RhCl3 + GeH3 → RhCl2 + GeH3Cl (abstraction, gas phase) by PBE0-D3(BJ)//ωB97X-D3(BJ) (remark: the same calculation in ωB97M-V missed its lab check on transition metals' reaction enthalpies; a ground state's spin is unsure) -> enthalpy of reaction at 298 K -211.5 kJ/mol
theta-Al2O3 [C2/m], Hf on Al's site next to N on O's site, charge -1, spin 1/2, on the Al site with 6 O at a mean 1.93 Å and the O site with 4 Al at a mean 1.93 Å, about Cs symmetry, nucleus: Al with 4 O at 1.75 to 1.80 Å, 2.98 Å from the atom with the most spin, mean of 2 alike by PBEsol on HSE06 geometries -> ²⁷Al quadrupolar coupling constant -5.42 MHz, atomic spin population (Voronoi partitioning) 0.111 electrons
amorphous SiO2 with 4.1 OH/nm², band of the symmetric Ru-C stretch of CH bonded to two C and Ru (mixed with the Ru-O stretch of OH bonded to Ru and Si; one mode per cell) at the reacting site before the step O-H* + O-Ru(C5H5)* → (O)2Ru* + CpH (earlier: RuCp2 binds at O-H and loses Cp as CpH), 1.5 nm² cell by rev-vdW-DF2 (remark: not checked against measurements; one small patch, and a learned potential made the glass; less sure, as it couples to atoms that were held) -> integrated IR absorption intensity per cell, polarised along the surface normal 0.4 km/mol
monoclinic ZrO2 [P21/c], Al on Zr's site next to Al on Zr's site, charge -1, spin 1/2, about C1 symmetry, nucleus: Zr with 7 O at 2.03 to 2.33 Å, 2.22 Å from the atom with the most spin by r²SCAN on HSE06 geometries (remark: this charge is never the stable one) -> e²qQ/h (⁹¹Zr) 34.7 MHz, atomic spin population (Voronoi partitioning) -0.007 electrons